First-principles data

When monoclinic BiCa<sub>4</sub>N<sub>2</sub>SbZn<sub>2</sub> (space group No. 6) is calculated with MACE-MPA-0 (machine-learned potential), the formation energy is -0.75 eV/atom. We ran DFT-LDA on Si substituting for Sb (6-fold site) in a sheet of Bi2Sb2S3Se3 (1 in 12) (remark: doubtful) and found that its net spin magnetization integrated over the cell is 0.000 Bohr magnetons and its largest atomic spin magnetic moment is 0.000 Bohr magnetons.